Computed values

We ran r²SCAN+rVV10 on (CNCl)₃(CCl₄) in #146 and found that its volume per atom is 26.0 Å³/atom.
We ran r²SCAN on CeOs₃B₂ in #191 and found that its net spin moment is 0.00 Bohr magnetons per atom.
When Ba₂CuPdO₄ in #47 is calculated with r²SCAN, the crystal density is 6.81 g/cc, the decomposition energy ΔEd (compound minus competing phases) is 62 meV atom⁻¹, the cohesive energy per atom is 4.70 eV/atom and the electronic DOS g(EF) is 0.25 per eV per atom.
We ran HSE06 on orthorhombic perovskite LTON in #74 and found that its calculated smallest direct band-gap energy Eg,dir is 2.07 eV and its crystal density is 6.40 g/cc.